Calculated properties

At the LDA level, Sr<sub>2</sub>AsF (space group #123) (-3% (001) biaxial strain) shows a lowest zone-center optical phonon frequency (negative if imaginary) of -38.54 cm⁻¹.